DFT results

crystal; system; method; binding energy for (N(O)-H(i))^{+3} from N(O)^{+2} + H(i)^{+1} (positive if bound) [eV]; binding energy for (N(O)-H(i))^{+2} from N(O)^{+1} + H(i)^{+1} (positive if bound) [eV]; binding energy for (N(O)-H(i))^{0} from N(O)^{-1} + H(i)^{+1} (positive if bound) [eV]
monoclinic Ga2O3; N(O)-H(i) pair; r²SCAN; -0.57; -0.22; 1.56